Y4Zn2As2O5 in No. 166; r²SCAN; volume 15.7 Å³/atom
MnBe in Pm-3m, compare: mixture; LDA against the same mixture; energy in LDA above the mixture of its competing phases 220 meV per atom
ZnPt(CN)4 in P42/mcm; r²SCAN; density 3.14 g/cm³; energy above competing phases 225 meV/atom; cohesive energy 5.58 eV/atom
BaAl2O4 in P6322; HSE06; calculated least direct gap 5.77 eV; vs experiment: BaAl2O4 (P63): band gap 5.8 eV (approximate)
YMnAsO in No. 129; r²SCAN+rVV10; calculated band gap 0.73 eV
Be2CoS3 in I-4m2; r²SCANh; largest atomic moment 2.38 μB; magnetisation 0.00 T; lead of parallel spins over the best other order -90 meV per magnetic atom
Mn5Ni2GaSn in No. 156; r²SCAN; volume 14.1 Å³/atom
silver ferrite (AgFeO2) in No. 122; r²SCAN+U; density 5.86 g/cm³; energy above competing phases 83 meV/atom; vs experiment: AgFeO2 (delafossite, R-3m): density 6.39 g/cm³ (single crystal, Berman balance in toluene)
K6BeMoO4F6 in No. 160; r²SCAN; strain at the best match to Si(111) that keeps its symmetry 0.4 %; smallest cell that fits Si(111) within 2% 51 Å²; strain at the best simple match to Si(111) that keeps its symmetry 0.4 %; strain at the best simple match to Si(111) 0.4 %
cubic perovskite strontium manganite; r²SCAN+rVV10; density 5.86 g/cm³; energy above competing phases 29 meV/atom; cohesive energy 5.47 eV/atom
iron(III) fluoride (FeF3) in No. 190; r²SCAN+U; strain at the best match to Ni(111) that keeps its symmetry 4.3 %; smallest cell that fits Ni(111) within 2% 131 Å²; strain at the best simple match to Ni(111) 4.3 %
Mn4PCl5 in I41/amd; r²SCAN+U; volume 21.4 Å³/atom
Be4Co3S7 in R3m; r²SCAN; energy of formation -0.88 eV/atom
TiCo3 in Fm-3m; r²SCAN; largest atomic moment 2.05 μB; magnetisation 1.10 T; size of the spin polarisation at Fermi level 42 %; lead of parallel spins over the best other order 58 meV per magnetic atom
CuNi3O4 in No. 139; r²SCAN; density 6.93 g/cm³; cohesive energy 4.66 eV/atom; states at Fermi level 0.447 per eV per atom
MnMo2Cl6 in No. 131; r²SCAN+U; volume 25.1 Å³/atom